Simulation summary

DFT (PBEsol) run on Cu2HgZn [Pmmm], (110) surface, 8.6 Å film finished: work function Φ = 4.62 eV
DFT (PBE) run on ReSTe [F-43m], (001) facet, t_film = 5.0 Å finished: work function Φ = 4.73 eV
RPBE run on Ag2CuSn [P2_1/m], (010) facet, t_film = 4.6 Å finished: work function Φ = 4.12 eV
DFT (PBEsol) run on CsCl-type IrAl, (110) facet, t_film = 12.7 Å finished: work function Φ = 5.08 eV
DFT (r2SCAN) run on NiFe, (001) slab, approximately 9 Å thick, {110} in cubic notation, with manganese replacing the outermost iron finished: work function Φ = 3.91 eV
DFT (PBE) run on NiAsSe [P213], (001) surface, 8.8 Å film finished: work function Φ = 4.80 eV
MS2 run on Hf2TaNbSe8, ultrathin sheet finished: work function Φ = 5.05 eV
DFT (LDA) run on Mg2Ni [I4/mcm], (101) facet, t_film = 5.9 Å finished: work function Φ = 3.95 eV
DFT (PBEsol) run on β-SbO2 [C2/c], (001) facet, t_film = 14.3 Å finished: work function Φ = 6.37 eV
PW91 run on ordered Hf0.5Zr0.5C [P4/mmm], (110) facet, t_film = 4.7 Å finished: work function Φ = 2.83 eV
DFT (PBEsol) run on VO2 [Pnma], (001) facet, t_film = 4.2 Å finished: work function Φ = 4.53 eV; vs observed: VO2 (P21/c): work function 4.81 eV
DFT (PBE) run on TaN, (11-20) film, about 7 Å thick, with Nb for the outermost Ta finished: work function Φ = 3.59 eV
PBE+D3 run on CuBiOTe [P4/nmm], (100) facet, t_film = 4.0 Å finished: work function Φ = 3.77 eV
DFT (LDA) run on Pt2Rh, (0001) slab, ≈14-Å-thick layer, film plane {111} in the underlying cubic frame finished: work function Φ = 5.99 eV
DFT (r2SCAN) run on MnAlGe, (100) slab, ca. 8 Å thick, outermost manganese exchanged for chromium finished: work function Φ = 4.57 eV
DFT (PBE) run on ZrTiNbN3 [Imm2], (010) facet, t_film = 4.4 Å finished: work function Φ = 2.73 eV